Simulation summary

NiAs-type SnCu, (10-10) in-plane biaxial strain of -1.2%
functional: GGA-PBEsol
calculated electronic band gap: 0.00 eV

ordered GaP0.2As0.8 (I-4)
functional: GW (G₀W₀@HSE06)
calculated electronic band gap: 1.98 eV
experiment: GaP0.2As0.8 (alloy, F-43m): band gap = 1.65 eV (300 K, direct, electroreflectance)